Simulation summary

HISS run on amorphous indium gallium oxide (1:5 In:Ga) with one O replaced by N, in place of an O atom that had three Ga nearest neighbors at 1.84, 1.90 and 1.98 Å (remark: a learned potential made the glass; not checked against measurements, and a related check on crystals missed; a single hole may be bound too weakly; one site in one model) finished: trap depth E_c − E_t (+/0) = 1.30 eV, trap level E_t − E_v (+/0) = 2.89 eV